| formula | space group | case | method | remark | substitution energy [eV] |
|---|---|---|---|---|---|
| Rb2VMnF6 | Fm-3m | Ti_V, 1 in every 4 substituted | N12 | - | -0.8 |
| ZrNiInSe3 | Cmcm | Mn_Ni, 1 in every 6 substituted | r²SCAN | doubtful: the cells may differ in a second way, such as a distortion that only some of them made, so their differences needn't come from the stated change | -1.2 |
| NiAs-type AlP | P63/mmc | Ge substituting for Al, 1 in 36 | PET-MAD-S 1.6 (machine-learned potential) | - | 1.7 |
| IrPtSn4 | P4/mmm | Cu_Ir, 1 in every 4 substituted | PBEsol | - | 1.3 |
| stannite Cu2ZnSiTe4 | I-42m | Bi_Te, 1 in every 16 substituted | PET-MAD-S 1.6 (machine-learned potential) | - | 1.3 |
| Na2PbCdCl6 | R3 | Ag_Na (site 1 of 2), 1 in every 8 substituted | HSE06 | - | 2.7 |
| Al2SiO5 | Pnnm | Cd substituting for Al (5-fold site), 1 in 8 | PBEsol | doubtful: two programs disagree under PBEsol | 7.7 |
| Ti2InN | P63/mmc | Hf_Ti, 1 in every 16 substituted | PBEsol | - | 0.3 |
| InGa7Sb8 | Cm | As substituting for Sb (site 8 of 8), 1 in 24 | SevenNet-0 (machine-learned potential) | - | -0.3 |
| LiBr (lithium bromide) | P42/mnm | S_Br, 1 in every 16 substituted | PBEsol+D3(BJ) | doubtful: it includes the strain energy of another functional's geometry | 3.0 |
| Ga5Al3As2Sb6 | Pm | Ge substituting for As (next to 2 Al and 2 Ga), 1 in 4 | MACE-MPA-0 (machine-learned potential) | - | 1.0 |
| Fe15Ni | Pm-3m | Cr_Fe (site 4 of 4), 1 in every 30 substituted | PET-OMat-S (machine-learned potential) | - | 0.1 |
| merenskyite (palladium ditelluride) | - | Cl_Te, 1 in every 36 substituted | optB88-vdW | doubtful: it includes the strain energy of another functional's geometry | -0.6 |
| Si4C3Ge | Pmn21 | As_C (site 1 of 3), 1 in every 12 substituted | LDA | doubtful: it includes the strain energy of another functional's geometry | 2.5 |
| ordered PtSe1.5Te0.5 | P2/m | Bi_Te, 1 in every 4 substituted | rev-vdW-DF2 | doubtful: it includes the strain energy of another functional's geometry | 0.2 |
| Ge7C | Pm | Ga_Ge (site 3 of 7), 1 in every 28 substituted | SevenNet-l3i5 (machine-learned potential) | - | -0.1 |
| InCrO2 | R-3m | Mg_In, 1 in every 7 substituted | HSE06 | - | -0.7 |
| Zr2Sn | P63/mmc | Hf_Zr (11-fold site), 1 in every 24 substituted | r2SCAN+SOC | doubtful: it includes the strain energy of another functional's geometry | 0.3 |
| TlGe3SbTe5 | Cm | I_Te (site 3 of 5), 1 in every 15 substituted | LDA | doubtful: it includes the strain energy of another functional's geometry | -0.2 |
| Ni2AuSe3 | P-3m1 | Pd_Ni (6-fold site), 1 in every 12 substituted | PBEsol | - | -0.1 |
| CoNi2CuAl4 | R-3m | Ag substituting for Ni, 1 in 8 | LDA | doubtful: it includes the strain energy of another functional's geometry | 1.8 |
| HgFeC4N4S4 | I-4 | Br substituting for S, 1 in 8 | PBEsol | - | 1.1 |
| CaF2 | Fm-3m | Bi substituting for Ca, 1 in 8 | r²SCAN | - | 8.7 |
| B4N3P | Amm2 | Si_P, 1 in every 8 substituted | MS-B86bl | doubtful: it includes the strain energy of another functional's geometry | 2.8 |
| TiAu4 | C2/m | Pd_Ti, 1 in every 6 substituted | HSE06 | - | 1.0 |
| La3NOS2 | C2/m | Br substituting for S (6-fold site), 1 in 8 | HSE06 | doubtful: it includes the strain energy of another functional's geometry | 1.2 |
| Ti2VMoC4 | R3m | W_V, 1 in every 4 substituted | r2SCAN+rVV10 | - | 0.9 |
| ScCd3InO6 | R3m | Au_Cd (site 2 of 3), 1 in every 12 substituted | r2SCAN+rVV10 | - | 3.7 |
| CrMo2CN2 | P-6m2 | P_N, 1 in every 8 substituted | r²SCAN | doubtful: the cells may be in different spin or electronic states, so their differences needn't come from the stated change | 0.7 |
| Pt5Ni3Si8 | Pm | Co_Ni (site 1 of 3), 1 in every 6 substituted | PBEsol | doubtful | -0.3 |
| CaRuBN | P4/nmm | P_N, 1 in every 8 substituted | MACE-MPA-0 (machine-learned potential) | - | 0.2 |
| CuAu-ordered copper aluminum diselenide | - | Ni_Cu, 1 in every 8 substituted | r2SCAN+rVV10 | - | 0.5 |